monoclinic hafnium dioxide in No. 14, silicon-for-hafnium substitution (Si_{Hf}), net spin 1 μB at charge +1 and 0 μB at charge 0; DD-r2SCAN (remark: such barriers missed their lab check, and real ones can be far lower); classical electron capture barrier at charge +1 from the configuration coordinate diagram: 1.72 eV
4H-carborundum, interstitial molybdenum (Moᵢ), net spin 1 μB at charge +1 and 0 μB at charge 0; HISS (remark: such barriers missed their lab check, and real ones can be far lower); classical electron capture barrier at charge +1 from the configuration coordinate diagram: 0.96 eV; electron capture barrier from Marcus theory (initial charge state +1): 0.53 eV; Marcus barrier height for hole trapping at the defect with charge 0: 2.37 eV
diamond cubic elemental silicon, interstitial tantalum (Taᵢ), net spin 1 μB at charge 0 and 0 μB at charge -1; r2SCAN meta-GGA (remark: such barriers missed their lab check, and real ones can be far lower); classical electron capture barrier at charge 0 from the configuration coordinate diagram: 0.01 eV; electron capture barrier from Marcus theory (initial charge state 0): 0.01 eV; Marcus barrier height for hole trapping at the defect with charge -1: 1.44 eV
β-trisilicon tetranitride, oxygen-for-nitrogen substitution (O_{N}), on the N site with 3 Si neighbours at a mean 1.74 Å, net spin 1 μB at charge -2 and 0 μB at charge -3, in a metastable form at charge -3; HISS (remark: it has rearranged away from the named sites; one charge is never the lowest (negative U); such barriers missed their lab check, and real ones can be far lower); classical electron capture barrier at charge -2 from the configuration coordinate diagram: 0.02 eV; electron capture barrier from Marcus theory (initial charge state -2): 0.01 eV
alpha-gallium(III) nitride, hydrogen–arsenic complex (Hᵢ–As_{N}), net spin 1 μB at charge 0 and 0 μB at charge -1, in a metastable form at charge 0; DD-r2SCAN (remark: one charge is never the lowest (negative U); such barriers missed their lab check, and real ones can be far lower); classical electron capture barrier at charge 0 from the configuration coordinate diagram: 0.14 eV; electron capture barrier from Marcus theory (initial charge state 0): 0.36 eV
alpha-aluminium oxide, antimony-for-aluminum substitution (Sb_{Al}), net spin 0 μB at charge +2 and 1 μB at charge +1; r2SCAN meta-GGA (remark: one charge is never the lowest (negative U); from an extrapolated curve; such barriers missed their lab check, and real ones can be far lower); classical electron capture barrier at charge +2 from the configuration coordinate diagram: 0.49 eV
α-quartz silicon dioxide, interstitial gold (Auᵢ), net spin 1 μB at charge +2 and 0 μB at charge +1; HSE06 hybrid DFT (remark: such barriers missed their lab check, and real ones can be far lower); Eb,p (classical, CC diagram, q = +1 before capture): 0.03 eV; Marcus barrier height for hole trapping at the defect with charge +1: 0.04 eV
indium gallium zinc oxide in No. 10, iridium-for-gallium substitution (Ir_{Ga}), with its cations ordered, net spin 1 μB at charge +1 and 2 μB at charge 0; HISS (remark: such barriers missed their lab check, and real ones can be far lower); classical electron capture barrier at charge +1 from the configuration coordinate diagram: 0.00 eV; electron capture barrier from Marcus theory (initial charge state +1): 0.00 eV; Eb,p (classical, CC diagram, q = 0 before capture): 0.40 eV; Marcus barrier height for hole trapping at the defect with charge 0: 0.32 eV
c-indium sesquioxide, aluminum-for-indium substitution (Al_{In}), on the In site with 6 O neighbours at a mean 2.19 Å, net spin 1 μB at charge +1 and 0 μB at charge 0, in a metastable form at charge 0; HISS (remark: the carrier changes its orbital on the way; the host also self-traps holes; from an extrapolated curve; such barriers missed their lab check, and real ones can be far lower); Eb,p (classical, CC diagram, q = 0 before capture): 0.02 eV
m-zirconium oxide, germanium-for-zirconium substitution (Ge_{Zr}), net spin 1 μB at charge +1 and 0 μB at charge 0; HISS (remark: such barriers missed their lab check, and real ones can be far lower); classical electron capture barrier at charge +1 from the configuration coordinate diagram: 2.45 eV
cubic indium(III) phosphide in No. 216, gallium-for-phosphorus substitution (Ga_{P}), net spin 3 μB at charge +1 and 2 μB at charge 0; r2SCAN meta-GGA (remark: the same atoms are lower as another defect; the spin is unsure; from an extrapolated curve; such barriers missed their lab check, and real ones can be far lower); classical electron capture barrier at charge +1 from the configuration coordinate diagram: 0.25 eV
wurtzite aluminium nitride, nitrogen vacancy (V_{N}), net spin 0 μB at charge +3 and 1 μB at charge +2; HSE06 hybrid DFT (remark: such barriers missed their lab check, and real ones can be far lower); Eb,p (classical, CC diagram, q = +2 before capture): 0.02 eV; Marcus barrier height for hole trapping at the defect with charge +2: 0.02 eV